formula & space group & functional & remark & result \\
\hline
CaHf(BO3)2 & R-3 & r2SCAN meta-GGA & - & ε(0) 11 \\
C₂HN₃ & Cmc2₁, orthorhombic & r2SCAN meta-GGA & without LO-TO splitting & highest optical phonon frequency at Γ 3308 cm^-1 \\
gold antimonide (AuSb₂) & Pa3̄, cubic & DFT (PBEsol) & - & clean-limit coherence length 3550 nm; electron–phonon coupling constant times mean square phonon energy 43 meV²; London magnetic penetration depth of the defect-free crystal 48 nm; electron-phonon-coupling-weighted log-average phonon energy 7.4 meV \\
TiCu2P & Cmcm & phonons alone in r2SCAN, at 300 K & - & electron MFP at room temperature from r²SCAN 5.7 nm \\
sodium dysprosium titanium oxide (NaDyTi₂O₆) & P2₁/m, monoclinic & HSE06 hybrid DFT & 4f levels left out & theoretical smallest direct gap 4.11 eV \\
Cs2GeTe3 & C2/m & r2SCAN+rVV10 & - & bulk modulus 11 GPa \\
silver thulium sulfide (AgTmS₂) & I4₁md, tetragonal & r2SCAN+rVV10, at 0 K, by one route & - & spontaneous polarization 11.0 μC/cm2 \\
Pb₂OS & P2₁/m, monoclinic & r2SCAN, of the electrons alone & - & optical anisotropy Δn 0.360; RI 2.948 \\